gas-phase silylation Sc(Me-amd)Cp2 + SiH4 → Sc(Me-amd)(SiH3)Cp + CpH, Me-amd: N,N'-dimethylacetamidinate | ωB97M-V//ωB97X-D3(BJ) | Eckart tunneling coefficient of the highest-lying transition state at 100 °C: 1 | Eckart tunneling coefficient of the highest-lying transition state at 200 °C: 1 | Eckart tunneling coefficient of the highest-lying transition state at 300 °C: 1 | Eckart tunneling coefficient of the highest-lying transition state at 400 °C: 1
wurtzite GaN [P63mc], Pt on Ga's site, charge -1, spin 1, about C3v symmetry, nucleus: N with 3 Ga at 1.90 Å and 1 Pt at 2.09 Å, 2.09 Å from the atom with the most spin | PBEsol on HSE06 geometries | ¹⁴N isotropic hyperfine coupling constant: 0.18 MHz | ¹⁴N anisotropic hyperfine constant b (A∥ = a + 2b): -1.37 MHz | C_Q(¹⁴N): -0.45 MHz | spin density integrated over the atom's Voronoi cell: 0.088 electrons
β-Si3N4(0001) with surface densities of 6.0 NH2/nm² and 6.0 NH/nm², etch step (*N)2SiF2 + HF(g) → (*N)SiF3 + *NH (HF breaking the Si-N back bond; once the site has reacted with 1 HF; the site also has a dative bond to *NH2), 1.50 nm² cell | HSE06-D3(BJ)//r²SCAN+rVV10 (remark: not checked against measurements; other bonds change too) | reaction energy relative to the separated reactants, at the most favorable site found: -1.41 eV
[SnI(H2O)5]+ (solvent: water), pentagonal pyramidal, singlet | ωB97M-V/SMD//B3LYP-D4 with no outer waters (remark: a structure keeps a stray imaginary mode) | IAO net charge q(Sn): 0.97 e | IAO atomic charge of the iodine ligand: -0.48 e | mean IAO charge of the aqua ligands: 0.10 e | most positive IAO partial charge among the hydrogen atoms: 0.426 e
gallium arsenide, Ga-site Ir, net spin 2 μB at charge 0 and 3 μB at charge -1 | HSE06 (remark: the spin is unsure) | (1-/0) CTL above the VBM: 0.84 eV | (1-/0) CTL below the CBM: 0.51 eV
trimolybdenum silicide [Pm-3n], Si-site Al, rich limits set by the pure elements or spontaneous vacancies, ignoring other compounds | r2SCAN (remark: not checked against measurements) | solution energy of Al under Mo-rich conditions, relative to bulk Al: -1.10 eV | solution energy of Al under Si-rich conditions, relative to bulk Al: 0.22 eV
amorphous ternary oxide containing indium and zinc in a mole ratio of 5 to 1, O atom (bonded to 2 In and 1 Zn at 1.92 to 2.09 Å), defect-free, quenched sample 6 | LAK on r²SCAN geometries (remark: such values missed their lab check; a learned potential made the glass) | ¹⁷O quadrupolar coupling constant C_Q: 4.20 MHz
yttrium aluminum garnet (YAG), Y-site Re | HSE06 | minimum Re–O interatomic distance in charge state 0: 2.23 Å | Δr(Re) from the lattice site, q = 0: 0.00 Å | minimum Re–O interatomic distance in charge state -1: 2.03 Å | Δr(Re) from the lattice site, q = -1: 0.84 Å | minimum Re–O interatomic distance in charge state -2: 2.07 Å | Δr(Re) from the lattice site, q = -2: 1.03 Å
Mg2 supported on trimethylsilylated α-cristobalite SiO2(101) with OSiMe3 and OH surface densities of 2.4 and 2.4 nm⁻², respectively, unreacted with the surface | rev-vdW-DF2 (remark: the same calculation in r2SCAN+rVV10 missed its lab check; an atom lies within the surface) | energy difference between heaped or upright and flat-lying structures (former minus latter): -0.05 eV
O substituting for N at the Σ3 (111)[1-10] symmetric tilt grain boundary in rock-salt TiN, substituting for N 1.3 Å from the boundary plane, one solute atom per 0.70 nm² | r2SCAN (remark: not checked against measurements) | solute binding energy relative to a substitutional site in bulk TiN, negative if bound: -0.09 eV
silicon, complex formed by Ga at a substitutional site and a Cr interstitial, charge 0, spin 5/2, about C3v symmetry, nucleus: Si with 4 Si at 2.36 Å, 4.53 Å from the atom with the most spin, mean of 3 alike | DD-PBE0 on HSE06 geometries | spin density integrated over the atom's Voronoi cell: 0.010 electrons
CHCHCHCC* + O* -> CCHCHCC* + OH* on Ir (100) | r²SCAN+rVV10//rev-vdW-DF2 (remark: not checked against measurements) | ΔE_rxn (species adsorbed separately): 0.11 eV
rearranged form of bare monoclinic HfO2(001), then modified (added HCl: 0.9 per nm²), recoil ejection of OH from the surface, kick along the outward normal to the group OH as a whole, which has 2 O-Hf bonds to the surface and whose O lies 0.94 Å below the highest atom, 1.06 nm² cell at 0 K | r2SCAN | mean length of its O-Hf bonds to the surface before the kick: 2.16 Å | d(O-H) within the group, prior to the kick: 0.96 Å | summed Bader atomic charges of the moiety before the momentum kick: -0.67 e | q_Bader of the kicked O (before the kick): -1.35 e | average QTAIM charge of the Hf atoms directly bonded to it before the impulse: 2.58 e
amorphous Ga2O3, O atom (bonded to 3 Ga at 1.84 to 1.96 Å), defect-free, quenched sample 5 | r²SCAN with semicore states (remark: such values missed their lab check; a learned potential made the glass) | ¹⁷O quadrupolar coupling constant C_Q: 6.05 MHz
antipolar orthorhombic (Pbca) Hf0.5Zr0.5O2 with Sr on 3.12% of the cation sites and compensating vacancies on 1.56% of the O sites, clamped to the polar phase's (111) plane at -1% biaxial strain, in its own lowest orientation, one quasi-random Zr16Hf15SrO63 cell | r²SCAN+rVV10 | mean Bader charge on Sr atoms: 1.59 e | mean Bader charge on Hf atoms: 2.72 e | mean Bader charge on Zr atoms: 2.69 e | mean Bader charge on O atoms: -1.36 e
bare Cu(111), Cl atom (in ClO2W; bonded to W) of reacted WO2Cl2 (split into ClO2W (on Cu) and Cl (on Cu)), coverage 1.14 per nm² | r²SCAN on r²SCAN+rVV10 geometries (remark: other products may be lower) | ground-state q_Bader(Cl): -0.52 e | Q_Bader of Cl (final state, incl. core-hole charge): 0.03 e | number of electrons gained by the adsorbate on core-hole formation from Bader analysis, which overestimates the charge transfer: 0.81
interstitial H in amorphous Sn-Zn oxide (Sn:Zn = 1:1), charge -1, with H bonded to Zn at 1.59 Å, Sn at 1.88 Å, and 2.33 Å from the nearest O | r2SCAN (remark: a learned potential made the glass; this method's wavenumbers just missed their lab check) | highest-frequency H vibrational mode (harmonic): 1817 1/cm | QTAIM charge of H: -0.43 e
HCHO* dissociation into HCO* + H* on the Mo(110) surface at an acac coverage of 2.3 nm⁻², 1.75 nm² cell, acac: acetylacetonate | harmonic transition-state theory on rev-vdW-DF2 (remark: this method missed its lab check on clean surfaces' barriers; the layer has a lower arrangement that the search missed) | base-10 logarithm of the forward reaction rate constant in s⁻¹ at 200 °C: 10.6 | base-10 logarithm of the forward reaction rate constant in s⁻¹ at 300 °C: 11.1 | base-10 logarithm of the forward reaction rate constant in s⁻¹ at 400 °C: 11.4
(0001)-oriented α-Al2O3 with a hydroxylated surface (15.3 bridging OH sites/nm²), band of the C-C stretch of CH bonded to two C (mixed with the Si-C stretch of C bonded to two C and Si; bend of CH bonded to two C; the 3rd highest in wavenumber of 3 such; one mode per cell) at the reacting site after the step O-H* + SiPh(OMe)3 → O-SiPh(OMe)2* + MeOH, 1.4 nm² cell | rev-vdW-DF2 (remark: the product may have lower forms) | ⟨d⟩ of the stretching bonds: 1.405 Å
Cl_Se + Cl_Se (top–bottom nearest neighbors) in WSe2 (2H, free-standing monolayer) | rev-vdW-DF2 (remark: such values missed their lab check) | (1-/0) CTL above the VBM: 1.56 eV | (1-/0) CTL below the CBM: 0.04 eV | vacuum-referenced (0/-1) charge transition level: -3.75 eV
LuSi [Cmcm], interstitial Lu, in an open site, not as a dumbbell, lowest such form found | PBEsol + dilute-defect thermodynamics with r²SCAN vibrations (remark: not checked against measurements) | log₁₀ of the thermal-equilibrium defect concentration per lattice site at 400 °C at exact stoichiometry: -44.9 | log10 of the equilibrium defect concentration per lattice site at 400 °C with 0.2 at.% excess Lu: -31.0 | log10 of the equilibrium defect concentration per lattice site at 400 °C with 0.2 at.% excess Si: -52.2
ZrSSe on SnS2 with the S plane at the interface (S-Zr-Se upward), AbC CbA stacking, sites lettered from the bottom, anions in capitals, strained to a common lattice | r²SCAN+rVV10 (remark: not checked against measurements) | energy difference relative to the AbC AcB stacking configuration: 62.58 meV per unit cell | interlayer gap Δz between the interfacial atomic planes: 3.657 Å | electrostatic potential offset between vacuum plateaus (top minus bottom): -125.0 mV
surface reaction RhCl(CO)2* → RhCl(CO)* + CO* on the (011) face of MnP-type RhSi (lattice axes ordered b < a < c) with Si termination and 12.6 preadsorbed Si per nm², 1.58 nm² cell | harmonic transition-state theory on optB88-vdW//rev-vdW-DF2 (remark: the same calculation in rev-vdW-DF2 missed its lab check on clean surfaces' barriers; the search may have missed a lower arrangement of the layer; only an estimate, as no saddle converged; may be too fast, as any rise to the separated fragments isn't counted) | log10 of the probability of reaction per surface impingement from the gas at 300 °C: 0.0
amorphous In-Zn oxide (In:Zn = 2:1), O atom (bonded to 3 In and 1 Zn; 2.72 Å from the defect) at interstitial H (charge -1; as a hydroxyl; nearest metals Zn at 2.2 Å, In at 2.3 Å, In at 2.4 Å, In at 2.6 Å and Zn at 2.7 Å) | r2SCAN (remark: such values missed their lab check; a learned potential made the glass; it may ionize in a larger cell; metals trap two of the electrons, and in HSE06 such forms are almost never as stable as charge +1; includes a lasting rearrangement of the glass) | ¹⁷O quadrupolar coupling constant C_Q: 2.27 MHz | η (EFG): 0.34